First-principles data

Calculations on Cu replacing Al at the Σ11(113)[1-10] symmetric tilt GB of L1_2-Al3Sc (solute on the Al site 2.6 Å away from the interface plane, boundary area of 1.11 nm² per solute atom) with r2SCAN (remark: not checked against measurements) yield a solute segregation energy, referenced to a substitutional site in bulk Al3Sc (negative values favour segregation) of 0.30 eV.